Simulation summary

At the DFT-r2SCAN level, the (111) face of Cs2TiS3 (#63) shows an ionization potential (IP) of 4.5 eV.
According to DFT-r2SCAN, VCo (#221) has a bulk modulus B of 208 GPa.
At the DFT-r2SCAN level, Zr3Mn4Ge4 (Immm) shows a highest magnetic moment on any atom of 3.29 Bohr magnetons, a J_s of 0.00 T, a magnitude of the spin polarisation P at the Fermi energy of 0.00 % and an E(lowest non-FM order) − E(FM) of -79 meV per magnetic atom.
At the DFT-r2SCAN level, LiHgAsO4 (I-4) shows a ρ_calc of 5.59 g cm⁻³, an energy above the convex hull of competing phases of 39 meV per atom and a cohesive energy of the solid of 3.67 eV per atom.
At the r²SCAN+rVV10 level, the (102) face of Sr4Sb2O (#139) shows a γ_surf of 0.5 J/m².
According to DFT-HSE06, Li2CaSiO4 (#121) has a calculated min. direct gap of 7.73 eV.
According to DFT-r2SCAN, CuV2S4 (Fd-3m) has a V/N of 17 Å³ per atom.
At the G₀W₀@r²SCAN level, La2O2Te (#139) shows a calculated difference between the direct and fundamental G0W0 band gaps without excitonic effects of 0.59 eV.
At the DFT-r2SCAN level, Cu2MgGeTe4 (#121) shows a ρ_calc of 5.36 g cm⁻³, an energy above the convex hull of competing phases of 28 meV per atom and a cohesive energy of the solid of 3.14 eV per atom.
According to the RPA on formation and cohesion (on r²SCAN's orbitals), KLi2BO3 (#62) has a random-phase-approximation (RPA) formation energy of -2.374 eV per atom.
At the HSE06, with r²SCAN's spin-orbit correction level, LaAs2 (P21/c) shows a calculated absorber band gap in the cell of 0.41 eV.
According to DFT-HSE06, Ba3Bi2O8 (#166) has a calculated electronic band gap of 2.9 eV.